First-principles data

Crystal; Symmetry; System; observed; Method; Remark; Result
AgAlZrTe4; I-4, #82; -; -; MACE-MPA-0 (machine-learned potential); -; "second-order elastic constant C44 7.84 GPa; isotropic Poisson ratio (VRH) 0.299; polycrystalline longitudinal sound velocity 2.049 km s⁻¹; aggregate shear-wave velocity VS 1.096 km s⁻¹; θD from the mean sound velocity 109.1 K"
FeMg6Ge2; P-62m, #189; -; -; MACE-MPA-0 (machine-learned potential); -; "second-order elastic constant C44 29.55 GPa; isotropic Poisson ratio (VRH) 0.275; polycrystalline longitudinal sound velocity 5.044 km s⁻¹; aggregate shear-wave velocity VS 2.812 km s⁻¹; θD from the mean sound velocity 350.2 K"
VNi7Ge2; I4/mmm, #139; -; -; TASK; -; electronic density of states near the Fermi level (within about 0.2 eV) 0.411 states/eV per atom
Hg3S2Se; P-4m2; P-4m2 order with 22% unlike pairs; -; SG4; -; theoretical band-gap energy 0.00 eV
Sn3Pb6Si5; R3m, #160; -; -; PBEsol; -; volume 31.3 Å³/atom
PtMoO4; P21212, #18; -; -; PBEsol+DMFT; -; "long-time d-shell moment in the paramagnet (maximum over sites) 0.963 μ_B; largest unscreened (instantaneous) d-shell local moment 1.828 μ_B; quasiparticle mass enhancement 2.345"
Co2NiCu3Sn2; Pm, #6; +0.5% uniaxial strain along [001]; -; SevenNet-0 (machine-learned potential); -; "E_strained − E_unstrained 0.102 meV per atom; σ_uniaxial (tensile > 0) 0.476 GPa"
CaAl2S4; I422; -1.6% uniaxial strain along [100]; -; PBEsol; -; volume 21.0 Å³/atom
CaGe2S3; P-3m1; -; -; HSE06; -; theoretical band-gap energy 1.36 eV
Sc4AsSe4; C2/m, #12; on the lattice of Sc4AsTe4; -; LDA; -; electronic density of states near the Fermi level (within about 0.2 eV) 0.358 states/eV per atom
CaZn2O3; Immm, #71; -; -; mBJ; -; direction-averaged hole mass mh (harmonic mean) 1.377 m0
Y4SnTe4; C2/m, #12; -; -; LDA; -; electronic density of states near the Fermi level (within about 0.2 eV) 0.135 states/eV per atom
C8H7NSe2; P21; -; -; rVV10; doubtful; direction-averaged hole mass mh (harmonic mean) 4.158 m0
spinel cadmium gallium oxide; -; at 4 GPa; -; HLE17; -; me* 0.27 m0
ZnGaNO; Pca21, #29; +3% uniaxial strain along [100]; -; r2SCAN; -; me* 0.18 m0
strontium monosulfide; Pm-3m, #221; at 1.5 GPa; SrS (NaCl structure, Fm-3m) at ambient pressure: smallest direct gap 4.83 eV (2 K, at X); v2-sregTM; -; theoretical Eg^dir 2.008 eV
PbTi3O7; P21/m, #11; +3% uniaxial strain along [010]; -; TPSS; -; theoretical Eg^dir 2.427 eV
Sn2TiO4; P42/mbc; +4.5% biaxial strain in the (001) plane; -; r2SCAN; -; "direction-averaged hole mass mh (harmonic mean) 1.020 m0; E_strained − E_unstrained 25.41 meV per atom; half-trace of the in-plane stress tensor (compression negative) 5.591 GPa"
HfZr2Pd4Ge2Si2; Immm, #71; -; -; SOGGA; -; electronic density of states near the Fermi level (within about 0.4 eV) 0.353 states/eV per atom
CaLa2TiP4; P2/m, #10; on the lattice of CaY2TiP4; -; SCAN+rVV10; -; theoretical band-gap energy 0.00 eV
BiSbSe3; C2/m, #12; -; -; evGW@r2SCAN; -; theoretical band-gap energy 1.01 eV
In3GaSe4; P3m1; -0.8% uniaxial strain along [11-20]; -; PET-OMat-S+D3(BJ) (machine-learned potential); -; volume 28.0 Å³/atom
K2TlPO4; Imm2, #44; -1.5% biaxial strain in the (001) plane; -; HSE06; -; volume 17.3 Å³/atom
Zn2CrO4; C2/c, #15; on the lattice of Zn2WO4; -; HSE06; -; highest spin moment of any atom 1.860 μ_B
Na2Ga2SeTe3; Fmm2; -2.4% biaxial strain in the (010) plane; -; PBEsol; -; "maximum distance from Ga to its first-shell neighbors 2.645 angstrom; perpendicular strain ε⊥ along the (010) normal 1.522 %"
SrMnSb2; P4/nmm, #129; +1.5% biaxial strain in the (001) plane, other dimensions held; -; SCAN+rVV10; -; magnetization M 0.00 μB per atom
Zr3TaC2; P-3m1, #164; -; -; HSE06; -; electronic density of states near the Fermi level (within about 0.4 eV) 0.554 states/eV per atom
Ru2PtCu4Al3; P3m1, #156; -; -; r2SCAN; -; electronic density of states near the Fermi level (within about 0.2 eV) 0.689 states/eV per atom
ZnSnAsP; I212121, #24; +3.6% uniaxial strain along [100]; -; PBEsol+U; -; "direction-averaged hole mass mh (harmonic mean) 0.082 m0; E_strained − E_unstrained 5.915 meV per atom; σ_uniaxial (tensile > 0) 2.376 GPa"
Ti2SnSe6; P-31m, #162; at 2 GPa; -; HLE17; -; electronic density of states near the Fermi level (within about 0.2 eV) 0.249 states/eV per atom
GdSCl; P4/nmm, #129; -; -; PBEsol; -; "volumetric mass density 6.022 g/cc; nearest-neighbor distance averaged over all atoms 2.761 angstrom; a-axis length 4.116 angstrom; lattice constant c 7.318 angstrom; mean Cl-site bond distance (CN = 8) 2.875 angstrom"
InGa7Te3Se5; P3m1, #156; -; -; GW (G0W0@r2SCAN); -; theoretical band-gap energy 1.30 eV